We ran r²SCAN on the complex formed by the N interstitial and the N interstitial in diamond cubic Si (in the q = 0 charge state) (remark: such values missed their lab check; one k-point can split like atoms by about 0.3 eV; the frozen core may make Si's shifts 10 to 20% too large) and found that its initial-state contribution to the Si 2p XPS binding-energy shift from the pristine crystal, averaged over 2 atoms 1.2 Å from the defect centre is 0.46 eV, its initial-state contribution to the Si 2p XPS binding-energy shift from the pristine crystal, averaged over 2 atoms 3.0 Å from the defect centre is 0.31 eV, its initial-state contribution to the Si 2p XPS binding-energy shift from the pristine crystal, averaged over 4 atoms 3.1 Å from the defect centre is -0.24 eV, its initial-state Si 2p core-level shift ΔE_B with respect to the perfect crystal for the atom at 4.1 Å from the defect centre is -0.18 eV, its initial-state contribution to the Si 2p XPS binding-energy shift from the pristine crystal, averaged over 3 atoms 4.2 Å from the defect centre is -0.19 eV and its initial-state contribution to the Si 2p XPS binding-energy shift from the pristine crystal, averaged over 2 atoms 4.7 Å from the defect centre is 0.14 eV.